Calculated properties

## Y2RuNiZn (Imm2), -1% (001) biaxial strain
MACE-MPA-0 (machine-learned potential) results
cell volume per atom: 19.4 Å³ per atom

## Sc2AgSn (Fm-3m)
r²SCAN-L results
cell volume per atom: 21.1 Å³ per atom

## ScSnTe (P4/nmm)
r²SCAN results
cell volume per atom: 25.3 Å³ per atom

## InGa2BAs4 (Pmm2)
PBEsol results
cell volume per atom: 21.4 Å³ per atom

## ZrSe2 (R-3m), +0.75% (0001) biaxial strain
optB88-vdW results
cell volume per atom: 26.8 Å³ per atom

## ZrTiNi6 (Cmmm)
HISS results
cell volume per atom: 12.0 Å³ per atom

## In3AlP2Sb2 (P3m1)
LDA results
cell volume per atom: 27.7 Å³ per atom

## Ba7CaCd2 (P1)
MACE-MPA-0 (machine-learned potential) results
cell volume per atom: 51.2 Å³ per atom

## PbGe2Si5 (I-42m)
PET-OMAD-S (machine-learned potential) results
cell volume per atom: 22.6 Å³ per atom

## Zn2InN (P63/mmc)
PET-MAD-S 1.6 (machine-learned potential) results
cell volume per atom: 14.9 Å³ per atom

## Ca2ScAgO4 (P4/mmm)
MACE-MPA-0+D3(BJ) (machine-learned potential) results
cell volume per atom: 16.1 Å³ per atom

## Ca2AgAlS4 (I-42m)
PBEsol results
cell volume per atom: 25.2 Å³ per atom